Relaxed structures from a DFT study of interstitial Si near the interface of HfO2/SiO2 on Si(001)

They can include metastable forms and reference structures, such as a clean host or a free molecule. Learned potentials proposed many of the starting structures, and made any amorphous part.

A periodic cell (H4Hf33O130Si123, charge +1, net moment 1 μB), relaxed in HSE06:
290
Lattice="10.8885 0 0 0 10.8885 0 1.0762 -0.3654 37.9438" pbc="T T T"
O 2.88 2.711 0.125
O 8.344 8.096 0.167
Si 9.473 9.262 0.247
Si 4.05 3.839 0.289
Si 1.625 1.711 0.412
Si 2.022 7.055 0.38
Si 4.126 9.379 0.415
Si 7.218 6.968 0.478
Si 7.524 1.786 0.581
Si 9.193 3.557 0.611
Si 0.257 8.149 1.532
Si 2.852 0.04 1.612
Si 8.501 0.002 1.707
Si 5.689 2.771 1.654
Si 3.044 5.454 1.708
Si 5.656 8.184 1.732
Si 0.127 2.748 1.836
Si 8.324 5.378 1.778
Si 4.292 1.367 2.971
Si 9.803 6.785 2.978
Si 1.55 9.523 2.989
Si 7.055 9.558 3.038
Si 1.58 4.145 3.054
Si 6.948 4.097 3.144
Si 4.367 6.789 3.114
Si 9.809 1.279 3.176
Si 5.652 0.015 4.369
Si 2.948 2.729 4.361
Si 8.374 2.695 4.414
Si 0.234 5.479 4.418
Si 2.935 8.177 4.366
Si 8.427 8.153 4.353
Si 5.668 5.455 4.521
Si 0.28 10.827 4.481
Si 4.308 9.53 5.743
Si 1.63 1.362 5.771
Si 7.007 1.353 5.758
Si 4.274 4.067 5.784
Si 9.756 4.079 5.75
Si 1.591 6.833 5.758
Si 7.082 6.824 5.787
Si 9.758 9.485 5.776
Si 2.977 0.006 7.137
Si 8.386 -0.014 7.087
Si 0.237 2.719 7.106
Si 5.661 2.715 7.115
Si 8.418 5.436 7.14
Si 2.935 5.462 7.108
Si 0.231 8.146 7.139
Si 5.686 8.18 7.114
Si 9.742 1.349 8.446
Si 4.343 1.363 8.502
Si 1.588 4.104 8.461
Si 7.022 4.07 8.47
Si 4.319 6.798 8.466
Si 9.77 6.795 8.512
Si 1.599 9.513 8.473
Si 7.054 9.535 8.475
Si 5.719 0.001 9.845
Si 11.084 -0.035 9.794
Si 8.37 2.692 9.817
Si 2.984 2.777 9.803
Si 5.674 5.437 9.831
Si 2.98 8.168 9.834
Si 8.391 8.166 9.848
Si 11.132 5.434 9.852
Si 1.596 1.364 11.028
Si 9.711 4.076 11.145
Si 4.341 4.101 11.241
Si 1.618 6.808 11.195
Si 7.008 6.81 11.193
Si 4.388 9.508 11.186
Si 9.736 9.523 11.231
Si 7.052 1.34 11.252
Si 3.002 0.075 12.363
Si 11.089 2.644 12.368
Si 8.376 5.459 12.521
Si 11.14 8.163 12.546
Si 5.701 2.718 12.609
Si 3.002 5.512 12.59
Si 5.704 8.148 12.639
Si 8.355 -0.06 12.655
Si 1.551 4.024 13.651
Si 1.708 9.595 13.707
Si 4.31 1.306 13.89
Si 9.813 1.32 13.855
Si 9.76 6.803 13.895
Si 7.05 4.115 13.953
Si 4.279 6.887 14.089
Si 7.045 9.462 14.132
Si 2.638 2.504 15.008
Si 10.963 5.16 15.016
Si 0.577 0.185 15.087
Si 8.754 2.965 15.105
Si 3.325 8.805 15.203
Si 5.146 10.406 15.195
Si 5.908 5.701 15.312
Si 8.271 7.815 15.442
O 1.589 1.377 15.567
O 9.865 4.068 15.613
O 7.078 6.75 15.74
H 0.858 5.77 16.114
O 3.054 3.352 16.339
O 8.174 2.191 16.421
O 11.165 10.237 16.475
H 5.409 -0.05 16.599
O 2.564 8.804 16.699
O 5.317 5.214 16.752
O 8.94 8.017 16.945
Si 1.253 9.393 17.465
Si 2.62 3.372 17.887
Si 7.964 2.592 17.963
O 10.114 5.856 18.006
O 6.5 3.28 18.071
O 1.127 3.984 18.101
Si 9.866 7.441 18.148
O 11.295 8.182 18.103
Si 5.407 4.463 18.164
O 2.645 1.854 18.437
O 9.272 3.442 18.417
O 3.879 4.108 18.613
Si 10.54 4.433 18.652
O 1.703 10.328 18.718
O 7.868 1.28 18.865
Si 1.935 0.847 19.441
O 6 5.382 19.363
O 9.196 7.667 19.628
O 7.21 9.874 19.913
O 0.619 1.586 20.033
Si 7.862 0.428 20.215
O 10.673 4.571 20.255
O 9.405 0.273 20.698
Si 4.656 0.485 20.706
O 2.901 0.603 20.759
Si 6.332 5.093 20.918
Hf 6.086 8.765 21.093
Si 9.3 7.891 21.217
Si 10.608 1.119 21.293
O 7.786 4.501 21.304
O 7.174 1.168 21.491
O 6.254 6.6 21.535
O 5.214 4.063 21.559
O 10.331 8.96 21.72
O 3.273 5.75 21.783
Hf 9.732 4.41 21.913
O 4.24 8.279 22.007
O 7.904 8.324 21.959
O 9.445 6.497 22.093
O 1.641 7.774 22.134
O 0.737 0.263 22.242
O 10.08 2.34 22.272
O 4.636 1.013 22.395
O 2.771 3.142 22.426
Si 3.852 4.344 22.354
Si 3.077 7.219 22.41
O 6.1 9.854 22.721
Hf 2.634 1.004 22.973
Hf 0.702 9.209 23.164
Hf 6.494 0.893 23.32
O 11.26 4.865 23.251
Hf 7.608 6.651 23.267
O 2.644 9.912 23.512
O 6.362 5.131 23.785
O 1.243 2.006 24.01
O 3.814 4.609 24.003
O 8.795 4.844 23.983
Hf 4.618 9.169 24.002
O 3.393 7.236 24.085
O 8.188 1.954 24.206
Hf 1.786 3.934 24.323
O 5.983 7.661 24.253
Hf 10.2 1.721 24.541
O 5.744 2.371 24.519
O 11.421 7.803 24.656
O 10.52 10.623 24.696
O 8.751 7.37 24.812
Hf 7.284 3.706 24.909
Hf 10.388 5.978 24.862
O 3.446 0.932 25.031
O 5.943 10.548 25.029
Hf 5.036 6.024 25.063
O 10.856 3.432 25.533
O 1.409 5.62 25.55
O 3.747 8.995 25.933
Hf 2.177 7.466 25.958
Hf 4.413 2.472 26.078
O 2.598 3.214 26.113
O 5.509 4.23 26.064
O 6.762 6.199 26.355
O 8.32 9.753 26.415
O 3.761 6.226 26.594
Hf 2.862 -0.249 26.72
O 9.703 1.411 26.705
O 1.251 9.228 26.737
Hf 10.298 10.273 26.731
O 1.242 0.884 26.817
O 9.798 6.031 26.788
Hf 8.252 7.578 26.772
O 7.823 3.591 26.85
Hf 6.488 10.4 26.908
O 4.644 0.813 27.32
Hf 0.895 2.797 27.307
O 6.404 8.554 27.589
O 9.946 8.332 27.737
Hf 6.458 4.843 27.894
O 7.165 1.01 28.071
O 1.941 7.108 28.082
Hf 8.741 2.349 28.249
O 4.894 3.331 28.213
O 10.213 3.8 28.271
O 2.138 3.955 28.441
Hf 3.225 5.65 28.52
O 7.967 6.162 28.606
O 2.623 9.877 28.749
Hf 9.841 5.713 28.843
O 10.551 10.503 28.815
O 5.178 6.23 28.918
Hf 11.631 8.631 28.886
Hf 5.585 1.742 29.242
O 0.946 1.943 29.371
O 7.247 3.376 29.363
Hf 5.735 8.178 29.454
O 5.348 10.368 29.52
O 3.721 1.473 29.92
O 10.913 7.025 29.958
O 9.204 1.839 30.184
Hf 2.396 3.006 30.264
O 2.964 5.141 30.425
O 7.374 8.235 30.389
Hf 3.498 10.319 30.424
Hf 10.864 0.551 30.56
O 9.54 4.62 30.781
O 4.291 8.428 30.815
O 0.89 9.396 30.813
O 5.836 2.475 31.238
Hf 7.907 3.226 31.363
O 1.939 0.873 31.586
O 1.078 3.707 31.676
Si 10.588 4.494 32.003
O 7.041 4.917 32.042
Si 7.711 8.42 31.956
O 3.521 3.39 32.09
Hf 11.155 7.907 32.123
O 9.169 7.853 32.193
O 9.875 0.109 32.251
O 2.376 7.238 32.27
O 7.462 9.963 32.332
Si 4.839 2.589 32.538
Hf 2.539 5.213 32.489
O 7.828 1.716 32.602
O 11.237 5.853 32.552
O 3.203 9.849 32.633
O 6.487 7.591 32.733
Si 8.418 0.259 32.928
O 4.26 1.118 32.901
O 4.717 5.966 32.943
Si 2.75 0.484 32.968
Hf 4.036 7.977 32.975
O 9.801 3.59 33.106
Si 6.372 5.932 33.08
O 5.454 3.31 33.856
O 11.171 8.727 33.902
O 1.932 0.776 34.291
O 2.425 5.23 34.431
O 8.28 0.087 34.543
O 7.208 5.835 34.47
Si 10.006 3.434 34.773
O 3.41 7.637 34.806
O 11.529 2.869 35.092
O 9.256 7.464 35.209
O 3.499 2.525 35.316
O 8.801 2.509 35.267
O 9.645 4.915 35.293
Si 1.975 1.93 35.448
Si 5.123 2.784 35.39
Si 10.738 8.155 35.351
O 6.215 1.563 35.513
Si 8.488 6.061 35.468
Si 2.434 6.479 35.456
Si 7.825 1.244 35.578
O 11.82 7.011 35.702
O 5.449 3.79 36.623
O 10.792 9.23 36.586
O 1.9 1.225 36.897
O 2.86 5.916 36.907
O 7.855 6.01 36.954
O 8.165 0.78 37.069
H 5.846 9.584 37.144
H 10.731 3.598 37.212
O 4.118 7.884 37.878

A periodic cell (H4Hf33O130Si123), relaxed in HSE06:
290
Lattice="10.8885 0 0 0 10.8885 0 1.0762 -0.3654 37.9438" pbc="T T T"
O 2.864 2.731 0.162
O 8.33 8.118 0.216
Si 4.04 3.856 0.288
Si 9.471 9.273 0.264
Si 1.605 1.733 0.428
Si 2.016 7.063 0.377
Si 4.115 9.398 0.418
Si 7.209 6.98 0.501
Si 7.518 1.805 0.581
Si 9.188 3.581 0.618
Si 0.255 8.16 1.54
Si 2.842 0.06 1.617
Si 8.499 0.026 1.713
Si 5.684 2.793 1.657
Si 3.042 5.473 1.713
Si 5.644 8.207 1.741
Si 8.32 5.395 1.798
Si 0.114 2.773 1.855
Si 4.285 1.389 2.973
Si 9.8 6.806 2.989
Si 1.542 9.542 2.994
Si 7.048 9.583 3.04
Si 1.575 4.171 3.062
Si 4.357 6.812 3.121
Si 9.798 1.302 3.188
Si 6.938 4.116 3.155
Si 5.646 0.04 4.371
Si 8.365 2.718 4.426
Si 2.943 2.754 4.364
Si 0.231 5.504 4.427
Si 2.928 8.201 4.372
Si 8.42 8.179 4.356
Si 0.274 -0.04 4.485
Si 5.66 5.482 4.527
Si 4.302 9.557 5.744
Si 1.624 1.388 5.773
Si 6.997 1.376 5.765
Si 4.266 4.096 5.788
Si 9.75 4.105 5.755
Si 1.585 6.86 5.765
Si 7.076 6.852 5.789
Si 9.751 9.511 5.78
Si 2.972 0.035 7.137
Si 8.38 0.014 7.092
Si 0.233 2.746 7.11
Si 5.655 2.745 7.116
Si 2.927 5.49 7.115
Si 8.414 5.465 7.141
Si 0.224 8.175 7.142
Si 5.681 8.209 7.115
Si 9.735 1.381 8.449
Si 4.334 1.397 8.499
Si 1.58 4.134 8.468
Si 7.02 4.098 8.469
Si 4.314 6.828 8.466
Si 9.765 6.824 8.513
Si 1.591 9.546 8.47
Si 7.046 9.565 8.48
Si 5.716 0.047 9.841
Si 11.079 0 9.792
Si 8.371 2.73 9.824
Si 2.977 2.806 9.807
Si 5.671 5.463 9.825
Si 2.974 8.203 9.827
Si 8.387 8.193 9.847
Si 11.12 5.463 9.86
Si 1.581 1.402 11.034
Si 4.342 4.128 11.238
Si 9.705 4.108 11.169
Si 1.611 6.843 11.186
Si 7.01 6.827 11.186
Si 4.377 9.558 11.167
Si 9.73 9.558 11.223
Si 7.048 1.385 11.255
Si 2.99 0.116 12.361
Si 11.088 2.68 12.396
Si 8.359 5.483 12.549
Si 11.132 8.2 12.534
Si 8.358 -0.016 12.646
Si 5.704 2.761 12.625
Si 2.997 5.541 12.568
Si 5.704 8.193 12.586
Si 1.563 4.067 13.666
Si 1.689 9.636 13.697
Si 4.299 1.348 13.886
Si 9.806 1.349 13.881
Si 9.76 6.846 13.89
Si 7.035 4.146 14.01
Si 4.283 6.941 14.015
Si 7.039 9.493 14.085
Si 2.649 2.552 15.037
Si 10.967 5.21 15.015
Si 0.584 0.221 15.107
Si 5.121 10.406 15.129
Si 8.758 2.987 15.154
Si 3.298 8.799 15.163
Si 5.885 5.807 15.293
Si 8.277 7.885 15.421
O 1.589 1.425 15.551
O 9.871 4.114 15.602
O 7.102 6.803 15.727
H 0.862 5.828 16.105
O 3.058 3.355 16.388
H 5.413 -0.082 16.546
O 8.251 2.218 16.507
O 11.228 10.3 16.512
O 2.52 8.716 16.636
O 5.153 5.478 16.71
O 8.94 8.173 16.907
Si 1.326 9.439 17.486
O 6.507 3.583 17.789
Si 2.608 3.451 17.939
Si 7.935 2.838 17.969
O 10.123 6.039 17.965
O 1.118 4.107 18.077
Si 5.357 4.68 18.09
Si 9.827 7.612 18.159
O 11.255 8.36 18.203
O 9.266 3.654 18.398
O 2.631 1.99 18.593
O 3.873 4.243 18.595
Si 10.553 4.624 18.632
O 2.012 10.347 18.631
Si 5.608 10.599 18.967
O 7.638 1.725 19.069
O 5.997 5.528 19.307
O 5.329 9.053 19.413
Si 2.053 0.814 19.515
O 9.037 7.839 19.58
O 11.421 1.257 19.893
O 10.703 4.806 20.218
Si 7.513 0.671 20.302
O 9.088 0.271 20.54
Si 6.345 5.146 20.838
O 2.929 0.616 20.852
Si 10.382 1.046 21.087
O 7.789 4.522 21.149
Si 9.144 8.023 21.193
Hf 5.825 8.686 21.263
O 5.22 4.128 21.439
O 6.267 6.613 21.555
O 7.039 1.332 21.69
O 3.205 5.748 21.721
O 10.295 8.956 21.676
Hf 9.705 4.495 21.833
O 10.042 2.441 21.919
O 7.752 8.584 21.886
O 9.238 6.598 22.028
O 4.089 8.2 22.08
O 2.793 3.143 22.193
Si 3.845 4.346 22.224
O 1.493 7.68 22.218
O 11.055 0.297 22.355
Si 2.933 7.138 22.477
O 5.334 10.283 22.538
Hf 3.096 1.022 22.794
O 11.257 4.832 23.171
Hf 11.534 9.241 23.176
Hf 7.533 6.622 23.326
O 2.54 9.961 23.309
Hf 6.516 0.838 23.528
O 4.834 1.939 23.588
O 1.566 1.819 23.774
O 3.816 4.571 23.88
O 8.83 4.874 23.942
O 6.445 4.999 23.854
Hf 10.409 1.547 23.977
O 8.386 1.971 24.035
O 3.28 7.152 24.132
O 5.843 7.584 24.086
Hf 4.416 9.183 24.133
Hf 1.806 3.828 24.208
O 11.418 7.827 24.712
Hf 10.39 6.033 24.76
O 8.681 7.434 24.785
O 10.603 10.606 24.75
O 6.191 10.129 24.882
Hf 7.479 3.594 25.027
Hf 5.01 5.9 25.028
O 3.689 0.323 25.084
O 10.965 3.071 25.281
O 6.531 1.661 25.524
O 1.331 5.474 25.501
Hf 4.496 2.189 25.719
O 2.677 3.01 25.927
O 5.561 3.993 25.957
Hf 2.124 7.305 26.048
O 3.673 8.77 26.039
O 6.663 6.261 26.361
O 3.727 6.009 26.55
O 8.577 9.76 26.529
O 9.731 5.987 26.625
Hf 6.794 -0.25 26.748
Hf 8.264 7.574 26.794
Hf 10.497 10.419 26.809
O 1.426 0.768 26.871
O 7.956 3.741 26.924
O 1.252 9.117 26.9
Hf 2.99 10.464 26.926
O 9.903 1.448 27.058
Hf 0.909 2.707 27.187
O 4.659 0.899 27.362
O 6.47 8.825 27.572
Hf 6.482 4.908 27.921
O 9.946 7.926 28.03
O 1.921 6.898 28.106
O 7.229 1.129 28.182
O 10.351 3.907 28.22
Hf 8.842 2.486 28.393
O 2.207 3.784 28.352
O 4.878 3.678 28.498
Hf 3.357 5.461 28.527
O 7.992 6.169 28.573
Hf 9.921 5.852 28.766
O 5.196 6.393 28.876
O 2.746 9.715 28.892
O 10.587 10.321 28.887
Hf 11.691 8.505 28.994
Hf 5.566 1.867 29.214
O 0.895 1.86 29.378
O 7.271 3.453 29.424
Hf 5.747 8.334 29.406
O 5.378 10.486 29.668
O 3.702 1.502 29.917
O 11.029 6.932 30.129
Hf 2.329 2.962 30.228
O 9.237 1.859 30.282
O 2.872 5.093 30.409
O 7.359 8.226 30.391
Hf 3.581 10.363 30.54
Hf 10.865 0.478 30.599
O 9.519 4.636 30.778
O 4.394 8.481 30.911
O 0.879 9.352 30.898
O 5.831 2.482 31.258
Hf 7.902 3.231 31.414
O 1.919 0.841 31.624
O 1.04 3.675 31.689
Si 10.561 4.486 31.991
Si 7.696 8.406 31.958
O 3.487 3.374 32.089
O 7.053 4.913 32.107
O 9.153 7.842 32.214
Hf 11.142 7.853 32.153
O 9.859 0.092 32.296
O 2.383 7.201 32.273
O 7.447 9.946 32.351
Si 4.809 2.582 32.528
Hf 2.496 5.176 32.484
O 11.223 5.803 32.633
O 7.796 1.702 32.653
O 3.186 9.83 32.713
O 6.491 7.582 32.768
Si 8.393 0.244 32.949
O 4.229 1.103 32.893
Si 2.719 0.463 33.011
O 4.719 5.946 32.973
Hf 4.042 7.946 32.97
O 9.76 3.584 33.107
Si 6.367 5.935 33.115
O 5.418 3.289 33.863
O 11.176 8.705 33.942
O 1.907 0.774 34.333
O 2.424 5.211 34.444
O 7.181 5.841 34.525
O 8.252 0.066 34.572
Si 9.976 3.431 34.763
O 3.405 7.627 34.829
O 11.5 2.874 35.108
O 8.785 2.5 35.287
O 9.619 4.902 35.315
O 9.255 7.455 35.263
O 3.476 2.52 35.351
Si 5.1 2.78 35.392
Si 10.746 8.135 35.377
O 6.192 1.562 35.543
Si 1.946 1.942 35.466
Si 8.475 6.056 35.493
Si 2.436 6.466 35.456
Si 7.804 1.239 35.584
O 11.82 6.99 35.754
O 5.429 3.793 36.627
O 10.796 9.223 36.612
O 1.867 1.252 36.929
O 2.87 5.907 36.919
O 7.854 6.005 36.992
O 8.145 0.788 37.086
H 10.743 3.636 37.231
H 5.836 9.603 37.151
O 4.106 7.902 37.895
